Calculated properties

With M06-HF, we obtain for CaCd2Sb2 (P-3m1) a calculated band-gap energy of 5.34 eV. With r2SCAN, we obtain for Nb (Im-3m) (-1.5% uniaxial strain along [001]) a calculated band-gap energy of 0.00 eV. In the lab, unstrained Nb (Im-3m) shows a band gap of 0 eV (a metal, no gap). With HSE06, we obtain for kesterite Cu2ZnSnSe4 (I-4) a calculated band-gap energy of 0.78 eV. Measurements on it find a band gap of 1.0 eV (direct). Calculations on tetragonal ordered BeSe₀.₄Te₀.₆ (I4̄m2, No. 119) (at 6 GPa) with sX-LDA yield a calculated band-gap energy of 2.01 eV.